Simulation summary

According to DD-PBE0, H interstitial in an amorphous Ga-Zn mixed oxide (Ga:Zn = 2:1 by moles of metal) (number of atoms: 168, sample index: 8) (remark: a learned potential made the glass; not checked against measurements) has a +1/-1 charge-state transition level measured downward from the CBM (each charge at its preferred site, non-hydride configurations excluded at -1) of 0.43 eV and a CTL (+1/-1) depth from the CBM, most stable site at each charge of 0.46 eV.

At the HSE06 (relaxed in HSE06) level, nitrogen substituting for oxygen in amorphous indium gallium zinc oxide (In:Ga:Zn = 2:1:2) (4-fold O site, pre-defect distances 1.93/1.93 Å to Zn and 2.16/2.22 Å to In) (remark: a learned potential made the glass; not checked against measurements, and a related check on crystals missed; the RPA puts such levels lower in energy; one site in one model) shows an E_CBM - E(+1/-1) of 0.97 eV.

At the DD-PBE0 level, an interstitial O2 molecule in amorphous In-Ga-Zn oxide (In:Ga:Zn = 2:1:3) (at a site beside a void where it rests at charge 0 as a triplet O2 molecule, with O bonded to Zn at 2.29 Å, and O bonded to In at 2.55 Å) (remark: a learned potential made the glass; not checked against measurements, and a related check on crystals missed; one site in one model) shows an E_CBM - E(0/-1) of 1.46 eV.

At the hybrid DFT (HSE06) level, missing oxygen atom in amorphous In-Ga-Zn oxide with In, Ga and Zn in the atomic ratio 3:1:2 (number of atoms: 168, sample index: 4) (remark: a learned potential made the glass; not checked against measurements; the RPA puts such levels lower in energy; corrected for the glass's own relaxation) shows a CTL (+2/0) depth from the CBM, most stable site at each charge of -0.28 eV.

According to hybrid DFT (HSE06), H_i defect in amorphous In-Ga-Zn oxide, cation ratio In:Ga:Zn = 2:2:1 (avg. over sites) (remark: a learned potential made the glass; not checked against measurements; the RPA puts such levels lower in energy; some of its traps are shallow in r2SCAN, and may ionise in a larger cell) has an E_CBM - E(+1/-1) of -0.66 eV and a +1/-1 defect level depth below the conduction band edge (positive = below E_C), after any hop to a lower-energy site in each charge state of -0.67 eV.

According to DD-PBE0, O interstitial in an amorphous In-Zn mixed oxide (In:Zn = 5:1 by moles of metal) (at a site where it rests at charge 0 as a peroxide ion, with O bonded to In at 2.31 Å, In at 2.36 Å, In at 2.42 Å, and O bonded to Zn at 2.06 Å, In at 2.20 Å, In at 2.39 Å) (remark: a learned potential made the glass; not checked against measurements, and a related check on crystals missed; one site in one model) has an E_CBM - E(0/-2) of 0.59 eV and an E(0/-2) - E_VBM of 2.07 eV.

According to HSE06 (relaxed in HSE06), one F atom replacing one O atom in amorphous Ga-Zn oxide (Ga:Zn atomic ratio 1:5) (parent site O, CN = 4: Ga (1.82 Å), Zn (1.94, 2.07, 2.11 Å)) (remark: a learned potential made the glass; not checked against measurements; one site in one model; the ion has left its site, so it's more like an interstitial near a neutral vacancy) has an E_CBM - E(+1/-1) of -0.54 eV.

According to hybrid DFT (HSE06), H_i in amorphous In2O3 (number of atoms: 180, sample index: 4) (remark: a learned potential made the glass; not checked against measurements; the RPA puts such levels lower in energy) has a +1/-1 charge-state transition level measured downward from the CBM (each charge at its preferred site, non-hydride configurations excluded at -1) of -1.18 eV.

According to DD-PBE0, interstitial H in amorphous In-Ga oxide (In:Ga = 1:2) (180-atom sample no. 1) (remark: a learned potential made the glass; not checked against measurements) has a +1/-1 charge-state transition level measured downward from the CBM (each charge at its preferred site, non-hydride configurations excluded at -1) of -0.23 eV and a CTL (+1/-1) depth from the CBM, most stable site at each charge of 0.12 eV.

According to DFT (r2SCAN), fluorine substituting for oxygen in amorphous InGaZnO4 with a low density of 5.53 g/cm³ (nearest neighbors of the original O atom: Ga (1.86 Å), Zn (1.94 Å), In (2.32 Å), In (2.40 Å)) (remark: a learned potential made the glass; not checked against measurements; one site in one model; in a larger cell the conduction band may take its electrons) has an E_CBM - E(+1/-1) of -0.69 eV.

According to HSE06 (relaxed in HSE06), one N atom replacing one O atom in amorphous In-Zn oxide (In:Zn atomic ratio 1:5) (oxygen site, original nearest neighbors: Zn 1.94 Å, In 2.09 Å, In 2.25 Å) (remark: a learned potential made the glass; not checked against measurements, and a related check on crystals missed; the RPA puts such levels lower in energy; one site in one model; may include the glass's own relaxation) has an E_CBM - E(+1/-1) of 0.32 eV.

At the DFT (r2SCAN) level, chlorine substituting for oxygen in amorphous indium gallium zinc oxide (In:Ga:Zn = 1:3:2) (O site with bonds of 1.79 Å to Ga, 1.94 and 2.10 Å to Zn and 2.41 Å to In before substitution) (remark: a learned potential made the glass; not checked against measurements; one site in one model; the ion has left its site, so it's more like an interstitial near a neutral vacancy) shows an E_CBM - E(+1/-1) of 0.07 eV.